First-principles data

[r²SCAN+U] monoclinic MnRb2O3 (C2/c): average volume per atom = 17.4 Å3/atom